Compound & Symmetry & Functional & Result \\
\hline
TiGeVO$_6$ & P4$_2$nm & r²SCAN+U & paramagnetic Curie temperature θ$_p$ -22 K \\
La$_5$Ni$_2$Ga & I4/mcm & r²SCAN & average Bader volume per La atom 26.8 Å³; average Bader volume per Ni atom 23.7 Å³; average Bader volume per Ga atom 33.6 Å³ \\
Y3ScIn2 & Cmmm & r²SCAN & magnetic moment 0.0 μ_B/atom \\
RbCaInCl$_6$ & P$\bar{3}$1c & r²SCAN+rVV10 & Rb 4p electron count per atom (filled states) 6.0; VBM-referenced center of mass of the occupied Rb 4p partial DOS -7.93 eV; In 5s electron count per atom (filled states) 0.8; VBM-referenced center of mass of the occupied In 5s partial DOS -5.50 eV; In 5p electron count per atom (filled states) 1.4; Cl 3p electron count per atom (filled states) 5.6 \\
Ba$_2$ZnBi$_3$ & Pmm2 & r²SCAN+rVV10 & Ba 5p electron count per atom (filled states) 6.0; DOS-weighted average of E − E$_F$ over occupied Ba 5p states -14.18 eV; Zn 3d electron count per atom (filled states) 10; DOS-weighted average of E − E$_F$ over occupied Zn 3d states -7.60 eV; Bi 6s electron count per atom (filled states) 1.9; DOS-weighted average of E − E$_F$ over occupied Bi 6s states -10.82 eV \\
PtSnO4 & Cmmm & r²SCAN & hole mass parallel to the c-axis 1.4 m_e; hole eff. mass (a direction) 1.6 m_e; hole effective mass along the b axis 1.8 m_e \\
C12H16O2 & P-1 & r²SCAN+rVV10 & elastic stiffness constant C$_{24}$ -0.6 GPa; elastic stiffness constant C$_{25}$ 0.3 GPa; elastic stiffness constant C$_{26}$ -3.4 GPa; elastic stiffness constant C$_{34}$ 2.1 GPa; elastic stiffness constant C$_{35}$ 1.2 GPa; elastic stiffness constant C$_{36}$ 1.9 GPa \\
ZnGa$_3$Al & P$\bar{1}$ & r²SCAN & lightness (L*) 94; colour parameter a* -1; CIELAB b* (+ yellow, − blue) -1; chroma (C*$_{ab}$) 1 \\
LaYGaSn & Amm2 & r²SCAN & magnitude of the Y spin magnetic moment with spin-orbit coupling 0.16 μ_B \\
Mg2Ag5Zn & Pbam & r²SCAN & lightness (L*) 87; colour parameter a* 4; CIELAB b* (+ yellow, − blue) -1; chroma (C*$_{ab}$) 4 \\
SrBi2IrO6 & P21/c & HSE06 & size of the largest magnetic moment inside any iridium atomic sphere 0.52 μ_B \\
C10H4O9Sr2 & C2/c & r²SCAN+rVV10 & CBM effective mass 4.60 m_e \\
Y$_2$Ni$_2$In & Cmmm & r²SCAN & maximum ρλ over the transport axes 32.8 ×10⁻¹⁶ Ω m² \\
ordered AgTe$_{1.5}$S$_{0.5}$ & Cc & r²SCAN+rVV10 & elastic stiffness constant C$_{11}$ 47.9 GPa; elastic stiffness constant C$_{12}$ 17.5 GPa; elastic stiffness constant C$_{13}$ 10.3 GPa; elastic stiffness constant C$_{22}$ 71.8 GPa; elastic stiffness constant C$_{23}$ 20.1 GPa; elastic stiffness constant C$_{33}$ 29.3 GPa \\
Na$_3$Tl$_2$NbSe$_6$ & C2/m & r²SCAN+rVV10 & lightness (L*) 60; colour parameter a* -1; CIELAB b* (+ yellow, − blue) 10; chroma (C*$_{ab}$) 10 \\
Y$_3$BBi & Cmmm & r²SCAN+rVV10 & net spin moment with SOC 0.61 μB per formula unit \\
Ca$_2$Bi & I4/mmm & r²SCAN+rVV10 & ratio of bulk modulus to shear modulus 1.29; longitudinal sound velocity 3.84 km/s; shear wave velocity 2.37 km/s; Debye-averaged speed of sound 2.61 km/s; Debye temp. 244 K; lower limit of lattice thermal conductivity 0.47 W/m·K \\
EuHfSi$_2$O$_7$ & C2 & r²SCAN & depth of the other spin channel's band edge below the valence band maximum 4.78 eV; conduction band edge splitting ΔE$_c$ between spin channels 0.19 eV \\
Sr3Pt7Cu2 & R-3m & r²SCAN & K$_0$ 138 GPa \\
CaMgZn2O4 & I-42m & r²SCAN & EFG V$_{zz}$ (O) 6.41 ×10²¹ V/m²; (V$_{xx}$ − V$_{yy}$)/V$_{zz}$ at the O site 0.85; absolute value of the nuclear quadrupole coupling constant of oxygen 3.97 MHz; maximum oxygen nuclear quadrupole resonance (NQR) frequency 1.08 MHz \\
MgSc$_2$S$_3$ & P$\bar{3}$m1 & r²SCAN & lightness (L*) 73; colour parameter a* -6; CIELAB b* (+ yellow, − blue) 32; chroma (C*$_{ab}$) 32 \\
Sc$_4$Pd$_3$Ag & P4/mmm & r²SCAN & K$_0$ 112 GPa \\
Sr$_4$Zn$_3$Al & Pmm2 & r²SCAN & μ$_{0M}$ 0.034 T; spin polarisation at the Fermi level -1 % \\
Sn$_6$TeSe$_5$ & C2/m & HSE06 & calculated energy gap 0.0 eV \\
Sc$_2$Ni$_2$Zn & Immm & r²SCAN & wavelength at the reflectance minimum 450 nm; dip reflectance 49 % \\
Ba$_4$Si$_2$Te$_5$Se$_3$ & P1 & r²SCAN+rVV10 & electron effective mass for density of states calculations 1.6 m_e; conduction-band effective DOS at 300 K 5.1e+19 per cm³; ΔE to next CB 0.27 eV; m$_h$* 0.71 m_e; hole density-of-states effective mass 0.92 m_e; valence-band effective DOS at 300 K 2.2e+19 per cm³ \\
C$_{16}$H$_{14}$Cl$_2$O$_3$ & P2$_1$ & r²SCAN+rVV10 & m$_e$*[100] 3.0 m_e; electron mass parallel to the c-axis 42 m_e \\
Pd$_6$Ag$_5$Sb & Immm & r²SCAN & NN Pd–Sb separation 2.65 Å; NN Pd–Ag separation 2.72 Å \\
ordered Ga$_{0.25}$Al$_{0.75}$N & Pmn2$_1$ & r²SCAN & K$_0$ 207 GPa \\
Mn2CuZn6 & P6/mmm & r²SCAN & intraband plasma frequency 3.86 eV; √⟨v_F²⟩ 4.99 ×10⁵ m/s; λ × ρ$_0$ 18.1 ×10⁻¹⁶ Ω m²; lowest Drude plasma frequency 3.61 eV; maximum Drude plasma frequency 4.31 eV; best-axis ρλ 15.5 ×10⁻¹⁶ Ω m² \\
BaLa$_2$Ni & R$\bar{3}$m & r²SCAN & Ni 3d electron count per atom (filled states) 8.8; DOS-weighted average of E − E$_F$ over occupied Ni 3d states -2.44 eV \\
Rb$_2$Sc$_2$In$_2$O$_7$ & P$\bar{3}$1m & HSE06 & calculated energy gap 4.2 eV \\